| Compound | Symmetry | Case | Method | Result |
|---|---|---|---|---|
| Tl5SrTiVS8 | P21 | - | r2SCAN+rVV10 | atomic volume 27 Å3/atom |
| BaPbLuTaO6 | R3 | - | r2SCAN | shear modulus 68 GPa; Young's modulus 169 GPa |
| MoSi | P-6m2 | (20-21) surface | r2SCAN | surface energy per unit area 2.5 J/m2 |
| Cu3Au-type PtCu3 | - | - | r2SCAN | atomic volume 12 Å3/atom |